When germanium telluride in Pmma is calculated with MACE-MPA-0 (machine-learned potential) (remark: doubtful: it includes the strain energy of another functional's geometry), the formation energy is -0.1 eV/atom. When GeTe (R3m) is measured, the formation enthalpy is -0.169 eV/atom (298 K).
When PbCd2Se2Te in P3m1 is calculated with rMS-RPBEl, the formation energy is -0.4 eV/atom.
We ran AM05 on Mn5Fe in Cmmm (remark: doubtful: it includes the strain energy of another functional's geometry) and found that its formation energy is 0.7 eV/atom.
We ran r2SCAN on Ti2Se in P63/mmc and found that its formation energy is -0.8 eV/atom.
We ran PET-OMat-S (machine-learned potential) on AgCu3In in P-1 and found that its formation energy is 0.0 eV/atom.
We ran PBEsol on TiAg2Al in Fm-3m and found that its formation energy is -0.1 eV/atom.
When ZrRh4Ga3 in R-3m is calculated with r2SCAN, the formation energy is -0.8 eV/atom.
When Mo4SiC2P in P-6m2 is calculated with RPA@r²SCAN, the formation energy is -0.1 eV/atom.